Computed values

r²SCAN gives the Σ65 (810)[001] symmetric tilt grain boundary in fcc Ir a nearest-neighbor Ir-Ir distance (shortest) of 2.31 Å.